{"compound": "surface reaction CH2C(a) → CH2(a) + C(a) over Al-terminated CuAl2(001) (θ phase)", "method": "RPBE//rev-vdW-DF2", "remark": "not checked against measurements", "reaction energy (each species adsorbed separately) [eV]": -0.15}
{"compound": "the reaction AlF3* → AlF2* + F* on Al/Co-terminated CoAl(110)", "method": "optB88-vdW//rev-vdW-DF2", "remark": "this method puts whole depositions too far uphill", "reaction energy (each species adsorbed separately) [eV]": 0.58}
{"compound": "the reaction Rh(CH2CHCH2)* → Rh(CH2CHCH)* + H* on Rh(211)", "method": "optB88-vdW//rev-vdW-DF2", "remark": "this method puts whole depositions too far uphill", "reaction energy (each species adsorbed separately) [eV]": 0.00}
{"compound": "fragmentation of surface-bound C2H5 into surface-bound CH3 and CH2 on the silicon-terminated (10-11) face of MoSi2 in its hexagonal form", "method": "rev-vdW-DF2", "remark": "not checked against measurements", "reaction energy (each species adsorbed separately) [eV]": -0.24}
{"compound": "breakdown of MoO(OH) already adsorbed on molybdenum (110) into MoO* and OH*", "method": "RPBE//rev-vdW-DF2", "remark": "this method puts whole depositions too far uphill", "reaction energy (each species adsorbed separately) [eV]": 0.27}
{"compound": "bare W(110)", "system": "reaction HfCl4 → HfCl3* + Cl* at a full inhibitor layer of CF3COOH (bound by CF3COOH → C2OF3* + O* + ½ H2; 3.4 per nm²), 1.48 nm² cell", "method": "optB88-vdW//r2SCAN+rVV10", "remark": "not checked against measurements", "reaction energy (from the separated reactants to the adsorbed products) [eV]": -1.54}
{"compound": "otherwise clean Si(001)-2×1", "system": "reaction SnH2* → SnH* + H* (decomposition of an adsorbed fragment; the group's H moves to a surface Si atom that is two bonds from its site) bridging the two atoms of one dimer (Si and Si), 2.36 nm² cell", "method": "rev-vdW-DF2//r2SCAN+rVV10", "remark": "not checked against measurements; the path was followed in a higher electronic state", "reaction energy [eV]": -0.63}
{"compound": "surface reaction Rh(CH2CHCH2)2_ads → Rh(CH2CHCH2)(CH2CHCH)_ads + H_ads on RhAl(110), Al/Rh termination", "method": "r2SCAN+rVV10//rev-vdW-DF2", "remark": "this method puts whole depositions too far uphill", "reaction energy (each species adsorbed separately) [eV]": -0.50}
{"compound": "amorphous SiO2 with 4.1 OH per nm², carrying the product of O-H* + Mo(PhEt)2 → O-Mo(PhEt)(PhEt·H)*", "system": "reaction Mo(PhEt)(PhEt·H)* + H2 → MoH(PhEt)(PhEt·H)* + H* (with that H on an atom that held the fragment), 1.45 nm² cell", "method": "rev-vdW-DF2//r2SCAN+rVV10", "remark": "not checked against measurements; a product has no bond to the surface, and might desorb; a structure isn't fully relaxed; one patch of a glass that a learned potential made; other bonds change too; the precursor's own reaction is doubtful; the slab has a lower form", "reaction energy (from the separated reactants to the adsorbed products) [eV]": -0.08}
{"compound": "bare Ru(0001)", "system": "reaction Hf(NMe2)4 → Hf(NMe2)3* + NMe2* (Hf(NMe2)4 = tetrakis(dimethylamido)hafnium) at a full inhibitor layer of benzotriazole (bound by benzotriazole → C6H5N3*; 1.9 per nm²), 1.57 nm² cell", "method": "optB88-vdW//r2SCAN+rVV10", "remark": "not checked against measurements", "reaction energy (from the separated reactants to the adsorbed products) [eV]": -1.50}
{"compound": "breakdown of Co(CH2CHCH)(CO)3 already adsorbed on cobalt (0001) into Co(CO)3* and CH2CHCH*", "method": "rev-vdW-DF2", "remark": "this method puts whole depositions too far uphill; a ligand is bound by another atom than usual", "reaction energy (each species adsorbed separately) [eV]": -0.14}
{"compound": "step CpTiCl3 + Al(CH3)2 → CpTiCl2 + Al(CH3)2Cl with all species adsorbed on the Al-terminated Al3Ti(110) facet", "method": "rev-vdW-DF2", "remark": "this method puts whole depositions too far uphill; an adsorbate has partly split", "reaction energy (each species adsorbed separately) [eV]": -0.81}
{"compound": "splitting of Al(CH3)BrCl* into AlBrCl* + CH3* on the mixed aluminum/scandium-terminated Al3Sc(111) surface", "method": "RPBE//rev-vdW-DF2", "remark": "this method puts whole depositions too far uphill", "reaction energy (each species adsorbed separately) [eV]": 0.31}
{"compound": "Al(111) with 5.4 Cl per nm² on its terrace", "system": "etch step *AlCl + *Cl → AlCl2(g) (the Al is an adatom, and takes Cl from the terrace), 1.10 nm² cell", "method": "RPBE//r2SCAN+rVV10", "remark": "not checked against measurements; another form of the site takes a further ligand with no barrier; the open-shell product is less sure", "reaction energy (to the separated products) [eV]": 0.93}
{"compound": "bare TiN(100)", "system": "reaction hexyne → C6H9* + H* (by C-H scission, on the surface's metal atoms; hexyne = 3-hexyne), 1.16 nm² cell", "method": "r2SCAN+rVV10", "remark": "not checked against measurements", "reaction energy (from the separated reactants to the adsorbed products, with the surface annealed) [eV]": -0.83}
{"compound": "otherwise H-terminated Si(110)", "system": "reaction SiH2Cl* + H* → SiH2* + HCl(g) (elimination from an adsorbed fragment; the group's Cl leaves with the other site's H) at two bonded surface atoms (Ge-SiH2Cl and Ge-H), 1.25 nm² cell", "method": "r2SCAN+rVV10", "remark": "not checked against measurements", "reaction energy (to the separated products, at the best site found) [eV]": 2.39}
{"compound": "the reaction Ta(CH3)3Cl2* + H* → Ta(CH3)3Cl* + HCl* on Al-terminated Al3Ta(110)", "method": "optB88-vdW//rev-vdW-DF2", "remark": "this method puts whole depositions too far uphill; an adsorbed state has a lower form, perhaps behind a barrier", "reaction energy (each species adsorbed separately) [eV]": -0.30}
{"compound": "dissociation of adsorbed CH3N(CH)CHCHN(CH2)CH2 into adsorbed CH3N(C)CHCHN(CH2)CH2 and an adsorbed H atom on Ni-terminated δ-Ni2Si(100) (axes b < a < c)", "method": "rev-vdW-DF2", "remark": "not checked against measurements", "reaction energy (each species adsorbed separately) [eV]": 0.45}
{"compound": "Si3H8(ads) → SiH3SiH2SiH2(ads) + H(ads) on TiSi2(111) (C54 phase, Si termination, Cl precoverage 10.3 nm⁻²)", "system": "1.36 nm² cell", "method": "RPBE//rev-vdW-DF2", "remark": "not checked against measurements; the surface itself rearranges; the layer rearranges into a lower form than its reference; an adsorbed state may be short-lived; it may split as it lands; the layer has a lower arrangement that the search missed; may include a further rebuilding of the surface", "reaction energy (each species adsorbed separately) [eV]": 1.11}
{"compound": "surface decomposition of CH3C(C)CH2* to CH3C(C)CH* + H* on the Si termination of TaSi2(10-12)", "method": "RPBE//rev-vdW-DF2", "remark": "not checked against measurements; the surface itself rearranges", "reaction energy (each species adsorbed separately) [eV]": -0.34}
{"compound": "otherwise clean silicon(001)-2×1 with one phosphorus atom in the nearest like top site not bonded to the site", "system": "reaction H* + H* → H2(g) (recombinative desorption) at neighbouring atoms of two dimers in one row (Si-H and Si-H), 2.36 nm² cell", "method": "rev-vdW-DF2//r2SCAN+rVV10", "remark": "not checked against measurements; a bare dimer is flat rather than buckled in some state", "reaction energy (to the separated products) [eV]": 1.60, "reaction energy (to the adsorbed products, before desorption) [eV]": 1.96}
{"compound": "amorphous Si3N4, surface groups: 4.3 NH2/nm² + 4.3 NH/nm²", "system": "reaction NH2* + OctPO3H2 → C8H18O3P* + NH3 (OctPO3H2 = octylphosphonic acid), 2.33 nm² cell", "method": "optB88-vdW//r2SCAN+rVV10", "remark": "not checked against measurements; its edge-sharing tetrahedra may be unusually reactive; one patch of a glass that a learned potential made; the slab has a lower form", "reaction energy (from the separated reactants to the separated products, with the surface annealed) [eV]": -1.67}
{"compound": "bond scission in adsorbed C2H2 to give 2 CH* on the Hf/N-terminated surface of HfN(100)", "method": "optB88-vdW//rev-vdW-DF2", "remark": "not checked against measurements; the program warned about an electronic state", "reaction energy (each species adsorbed separately) [eV]": 1.70}
{"compound": "bare monoclinic HfO2(001)", "system": "etch step *OH + *OH → *O + H2O(g) (H2O forming from OH and a neighbouring OH; once the site has reacted with 2 HBr), 1.06 nm² cell", "method": "r2SCAN+rVV10", "remark": "not checked against measurements; the initial surface may have a lower form; the product is barely a minimum; the surface is metastable, as it has a lower form", "reaction energy (to the adsorbed products, before desorption) [eV]": 1.38}
{"compound": "reaction H2* → 2 H* on Mo/N-terminated β-Mo2N(001)", "method": "optB88-vdW//rev-vdW-DF2", "remark": "not checked against measurements", "reaction energy (each species adsorbed separately) [eV]": -0.26}
{"compound": "reaction iPr-dad* → CH3CH(CH3)NCHCNCH(CH3)CH3* + H* on Si-terminated NiSi2(111)", "system": "iPr-dad: 1,4-diisopropyl-1,4-diazabutadiene", "method": "rev-vdW-DF2", "remark": "not checked against measurements", "reaction energy (each species adsorbed separately) [eV]": 0.47}
{"compound": "reaction Pt(CH3)(cod)* → Pt(CH3)* + cod* on Si-terminated PtSi(011) (axes b < a < c)", "system": "cod: 1,5-cyclooctadiene", "method": "r2SCAN+rVV10//rev-vdW-DF2", "remark": "this method puts whole depositions too far uphill", "reaction energy (each species adsorbed separately) [eV]": -0.35}
{"compound": "bond scission in adsorbed CCCC to give 2 C2* on the Al/Ir-terminated surface of IrAl(110)", "method": "RPBE//rev-vdW-DF2", "remark": "not checked against measurements", "reaction energy (each species adsorbed separately) [eV]": -0.59}
{"compound": "amorphous Al2O3 with 7.2 OH per 100 Å² of surface", "system": "reaction Mo(CO)6 → Mo(CO)5* + CO at a full inhibitor layer of hexanethiol (bound by HexSH + OH* → C6H13S* + H2O; 4.5 per nm²), less one molecule per cell,, 1.11 nm² cell", "method": "ωB97M-V//r2SCAN+rVV10", "remark": "not checked against measurements; one patch of a glass that a learned potential made; the slab has a lower form", "reaction energy (from the separated reactants to the separated products) [eV]": 0.69}
{"compound": "*CH2C + *O → *CHC + *OH on Ni(111)", "method": "optB88-vdW//rev-vdW-DF2", "remark": "not checked against measurements", "reaction energy (each species adsorbed separately) [eV]": 0.27}
{"compound": "elementary step cyclo[C(CH2CH3)(O)CHCHCHCH]* → (EtCp)* + O* over Ir(111)", "method": "optB88-vdW//rev-vdW-DF2", "remark": "not checked against measurements", "reaction energy (each species adsorbed separately) [eV]": -0.39}
{"compound": "hydrogenated a-SiC containing 42 atom % H (Si40C44H60 supercell)", "system": "reaction Si-H + NH3 → Si-NH2 + H2 of one molecule with one Si-H bond, at one 1.49 Å bond picked for a low transition state, with the attacked Si bonded to 1 H and 3 C, and the leaving H to 1 Si", "method": "r2SCAN on r2SCAN+rVV10 geometries", "remark": "the same calculation in r2SCAN+rVV10 missed its lab check on reaction energies; the glass is a bond-switching model", "reaction energy (from the free gas and the empty glass, with the by-product removed to the gas, negative if favourable) [eV]": -0.30}